First-principles data

* GaNbCGe (P3m1): DFT-PBE density of states within about 0.2 eV of the Fermi level 0.474 states/eV per atom
* Li3Ag2F5 (Immm), -1.6% biaxial strain in the (001) plane: DFT-PBEsol theoretical band gap 0.69 eV